Simulation summary

Al2GeGa5 (space group P3m1) / PET-MAD-S 1.6 (machine-learned potential) / C11: 73.16 GPa / C12: 44.30 GPa / C13: 42.32 GPa / C33: 85.17 GPa / C44: -2.36 GPa
InNiSb2 (space group P-4m2) / SevenNet-l3i5 (machine-learned potential) / C11: 77.20 GPa / C12: 42.24 GPa / C13: 40.56 GPa / C33: 42.35 GPa / C44: 6.36 GPa
PbHgSSe (space group R3m) / PET-OMat-S (machine-learned potential) / C11: 43.63 GPa / C12: 28.03 GPa / C13: 21.48 GPa / C33: 34.71 GPa / C44: -5.58 GPa
cubic VO / r2SCAN meta-GGA (remark: not the ground state; doubtful: the cell is unstable against strain in DFT) / C11: 566.1 GPa / C12: 110.3 GPa / C44: -98.86 GPa